{"formula": "GeSi3Ta2Zr2", "sg": "Pm", "xc": "rev-vdW-DF2", "remark": "doubtful: it includes the strain energy of another functional's geometry", "energy of formation [eV per atom]": -0.37}
{"formula": "BiLiMg", "sg": "P4/nmm", "xc": "DFT (PBEsol)", "energy of formation [eV per atom]": -0.40}
{"formula": "HfNbSe8TaZr", "sg": "P2/m", "case": "1:1 superlattice", "xc": "rev-vdW-DF2", "energy of formation [eV per atom]": -1.06}
{"formula": "BrClCuLi", "sg": "Pm", "case": "1:1 superlattice", "xc": "PET-OMat-S (machine-learned potential)", "energy of formation [eV per atom]": -1.13}